Computed values

1. rhombohedral Mn1 O4 Si1 Zn1 (space group R-3, rhombohedral): r2SCAN+U calculated band gap 2.86 eV